LDA gives ordered W0.5Mo0.5S2 (space group #187) ((0001) in-plane biaxial strain of -3%) a volume of 16.2 Å³ per atom.